Q: What does r²SCAN+rVV10 give for the band of the bend of OH bonded to Si (mixed with the Si-O stretch of OH bonded to Si; motion of the slab's own bonds; 5 modes per cell) at the reacting site after the step Hf-O-H* + ZrCl4 → Hf-O-ZrCl3* + HCl (earlier: HfCl4 binds at O-H and loses Cl as HCl, then H2O replaces the grafted group's Cl with OH, releasing HCl (three times)) on OH-terminated α-cristobalite SiO2(101) with 4.9 single Si-OH groups per nm² (1.6 nm² cell) (remark: such values missed their lab check in r2SCAN+rVV10; the product may have lower forms)?
A: The harmonic freq. (intensity-weighted avg.) is 907 cm⁻¹.

Task: estimate the PBEsol result for the band of the antisymmetric N-C stretch of CH3 bonded to N (the highest in wavenumber of 3 such; one mode per cell) at the reacting site after the step HfCp(NMe2)3 → Hf(C5H5)(NMe2)2* + NMe2* on pristine Si(100) in the p(2×2) asymmetric-dimer structure (1.2 nm² cell) (remark: the product may have lower forms).
Answer: harmonic frequency 1183 cm⁻¹